PBEsol gives a neutral germanium antisite on the silicon site (GeSi) (site 2 of 5) in monoclinic Ge2 Si5 (C2/m) (42-atom host supercell) a calculated widest DOS gap near the Fermi level EF of 0.439 eV and a calculated gap between the highest occupied and lowest unoccupied levels of 0.439 eV.